Simulation summary

IrCs2FCl5 (100) surface in I4mm, no. 107, 7.1 Å film by HSE03 (remark: doubtful: this k-mesh is coarse for a metal) → electron affinity χ 5.48 eV
CeIr2Sn2 in Cmme by r2SCAN meta-GGA (remark: doubtful: the cells may be in different spin or electronic states, so their differences needn't come from the stated change) → density of states N(E) averaged over approximately EF ± 0.4 eV 1.003 states/eV per atom, electron spin polarization in an energy window around EF 48.06 %, highest spin moment of any atom 0.854 μ_B
Hf-Mn-Pd compound Hf3Mn2Pd in P4/mmm, no. 123 by SevenNet-l3i5 (machine-learned potential) → frequency of the lowest Γ-point optical mode (negative values denote imaginary frequencies) 33.84 cm^-1
IrAl3 in Cmcm, (010) surface, 9.5 Å film by HSE06 hybrid DFT → theoretical Eg 0.00 eV
brownmillerite In2Ba2O5, Cd dopant on an In site (CdIn) (6-fold site), 1 in 8 by DFT (PBEsol) → energy of substitution 2.46 eV
Sn2Ge3SeTe4 in Imm2, (100) surface, 4.2 Å film by r2SCAN meta-GGA → electron affinity χ 4.06 eV
Pd-Al compound Pd3Al in I4/mcm, no. 140, neutral Al vacancy (VAl), 32-atom cell by DFT (PBEsol) → density of states N(E) averaged over approximately EF ± 0.4 eV 0.681 states/eV per atom
Pb4Se3Te (100) surface in Imm2, no. 44, 12.4 Å film by DFT-LDA (remark: doubtful: it includes the strain energy of another functional's geometry) → specific surface energy 0.22 J/m²
ScHI2 in Cmcm, no. 63 by r2SCAN+D3(BJ) → hole conductivity effective mass (directional harmonic mean) 1.146 m_0
Al2AgNa3B2S8 in C2, no. 5 by MACE-MPA-0 (machine-learned potential) → Voigt–Reuss–Hill shear modulus 20.69 GPa, isotropic Young's modulus in the Voigt–Reuss–Hill (VRH) scheme 54.79 GPa, maximum phonon frequency at Γ (simulation cell) 586.5 cm^-1, Poisson's ratio from the Hill-averaged bulk and shear moduli 0.324, isotropic aggregate VP 5.425 km s⁻¹, S-wave velocity of the polycrystalline material 2.768 km s⁻¹
titanium sulfide TiS in P-6m2, no. 187, I dopant on a S site (IS), 1 in 27 by DFT-LDA → density of states N(E) averaged over approximately EF ± 0.4 eV 0.388 states/eV per atom
V4NiGaC2 in P-6m2, Si substituting for Ga, 1 in 4 by r2SCAN meta-GGA → energy of substitution 0.09 eV
niobium tungsten titanium oxide Nb2WTiO8 in Cmmm, no. 65 by r2SCAN meta-GGA → density of states N(E) averaged over approximately EF ± 0.4 eV 0.364 states/eV per atom
Cs2NbSeCl5 in I4mm, S substituting for Se, 1 in 4 by r2SCAN meta-GGA → energy of substitution -0.38 eV
Sr4SbBr5 in C2/m by r2SCAN+SOC → theoretical Eg 1.78 eV
sodium barium nitride Na16Ba6N in Im-3m, no. 229, neutral antisite Ba on the Na sublattice (BaNa) (6-fold site), 46-atom cell, from the pure elements by PET-OMAD-S (machine-learned potential) → formation energy 0.43 eV
barium platinum boride BaPt4B4 in I4/m, no. 87, (001) slab, 3.5 Å film by HSE06 hybrid DFT → theoretical Eg 0.00 eV
CaZnAsH in R-3m, neutral As-on-Zn antisite, 56-atom cell by HSE06 hybrid DFT → theoretical HOMO-LUMO energy gap ΔEHL 0.582 eV, net magnetic moment of the simulation cell (spin only) 1 μ_B, highest spin moment of any atom 0.137 μ_B
zinc selenide ZnSe in R3m, no. 160 by HSEsol → theoretical Eg 2.32 eV [measured: ZnSe (F-43m): band gap 2.58 eV (298 K)]
InLuTeSe in Cm, no. 8 by PET-OMAD-S (machine-learned potential) → Voigt–Reuss–Hill shear modulus 13.32 GPa, isotropic Young's modulus in the Voigt–Reuss–Hill (VRH) scheme 34.10 GPa, maximum phonon frequency at Γ (simulation cell) 153.8 cm^-1, Poisson's ratio from the Hill-averaged bulk and shear moduli 0.281, isotropic aggregate VP 2.477 km s⁻¹, S-wave velocity of the polycrystalline material 1.368 km s⁻¹
double perovskite Ba2MoNiO6 in Fm-3m, neutral Mo-on-Ni antisite, 40-atom cell by r2SCAN+rVV10 (remark: not the ground state) → net magnetic moment of the simulation cell (spin only) 8 μ_B, highest spin moment of any atom 1.704 μ_B
Cu3SbS4 in Pmn2_1, no. 31, Si dopant on a S site (SiS) (site 3 of 3), 1 in 16 by r2SCAN meta-GGA → lattice parameter a 7.556 Å, unit cell dimension b 6.490 Å, lattice parameter c 6.354 Å, average nearest-neighbor distance at the 4-coordinate dopant site 2.400 Å, ΔV_atom/V_atom 0.578 %
Ti-Cu-Al compound TiCu2Al4 in R3m, no. 160, Sc dopant on a Ti site (ScTi), 1 in 4 by DFT (PBEsol) → density of states N(E) averaged over approximately EF ± 0.4 eV 0.508 states/eV per atom
Ti-Co-Cu compound Ti3Co2Cu in P4/mmm, no. 123, (110) slab, 4.2 Å film by SOGGA → work function φ 4.10 eV